- O10 Sb1 Ta3 (Pm, #6), neutral O vacancy (site 8 of 10), 28-atom supercell: HSE06 hybrid DFT theoretical maximum gap around the Fermi energy 3.583 eV, theoretical energy gap between occupied and unoccupied states 3.583 eV
- Pd1 Pt1 Si1 (P-62m, #189): DFT (PBE) N(E) within ~0.4 eV of E$_{F}$ 0.185 states/eV per atom
- Ge1 S1 Se1 Sn1 (R3m, #160): GLLB-SC (remark: doubtful) hole effective mass m$_{h}$* harmonically averaged over directions 0.217 m0
- C54 TiGe2 (Fddd), (010) surface, 6.4 Å film: DFT (PBEsol) N(E) within ~0.2 eV of E$_{F}$ 0.532 states/eV per atom